Simulation summary

Ti at the Σ13 (510)[001] symmetric tilt grain boundary in fcc Cu, substituting on the most open Cu site, one solute atom per 0.98 nm²
functional: r2SCAN
remark: this method missed its lab check
solute binding energy relative to a substitutional site in bulk Cu, negative if bound: -0.86 eV